## MnO (R3̄m), neutral O self-interstitial, (0001)-oriented, in-plane biaxial strain of +4.5%, supercell size 32 atoms
HSEsol results
theoretical largest spacing between adjacent energy levels near the Fermi level: 2.342 eV
theoretical ε(lowest unoccupied) − ε(highest occupied): 2.342 eV
M_tot per cell: 0.000 μB
largest local magnetic moment (spin contribution): 4.173 μB
lab value: undoped MnO (manganosite, Fm-3m): band gap 3.6 eV

## TiCoNiSi₆ (P3m1), neutral Ti vacancy, 36-atom supercell
AM05 results
near-Fermi-level density of states (DOS, window half-width ≈ 0.4 eV): 0.309 states/eV per atom